Simulation summary

Rh6ZnAgGa4 (I4/mmm, No. 139) by BEEF-vdW -> formation energy -0.5 eV/atom
MoSSe (Cm, No. 8) by rev-vdW-DF2 (remark: doubtful: it includes the strain energy of another functional's geometry) -> formation energy -0.9 eV/atom
Nb2WTaC4 (Cm) by hybrid DFT (HSE06) -> formation energy -0.2 eV/atom
ilmenite MgTiO3 by hybrid DFT (HSE06) -> formation energy -3.1 eV/atom; vs observed: formation enthalpy = -1573.6 kJ/mol, or -3.2619 eV/atom
ZrMoS4 (Pm, No. 6) by r²SCAN+D3(BJ) -> formation energy -1.2 eV/atom
TaVMoRu (P4mm, No. 99) by hybrid DFT (HSE06) -> formation energy -0.4 eV/atom
Cu2Ag2Zn (I4/mmm, No. 139) by DFT-PBEsol -> formation energy 0.0 eV/atom
PbGeSi8 (R3m, No. 160) by DFT (r2SCAN) -> formation energy 0.1 eV/atom
Na2TeCl4I2 (I4/m, No. 87) by DFT (r2SCAN) -> formation energy -1.1 eV/atom
VPdS2 (P-6m2, No. 187) by hybrid DFT (HSE06) -> formation energy -0.9 eV/atom
CaZrPd2 (P4/mmm, No. 123) by SevenNet-l3i5 (machine-learned potential) -> formation energy -0.7 eV/atom
Mo2TaNbC4 (Pmmm, No. 47) by DFT (r2SCAN) -> formation energy -0.3 eV/atom